DFT results

Formula	System	Functional	Remark	Activation energy from the adsorbed state [eV]	E<sub>TS</sub> − E(separated reactants) [eV]
amorphous SiO<sub>2</sub> film surface with an areal OH density of 4.1/nm²	reaction AcOH → OAc* + H* (by O-H scission, opening one of the surface's Si-O bonds; AcOH = acetic acid), 1.45 nm² cell	optB88-vdW//r²SCAN+rVV10	r2SCAN+rVV10 missed its lab check on barriers; a lower path may exist; one patch of a glass that a learned potential made; the slab has a lower form	1.49	0.30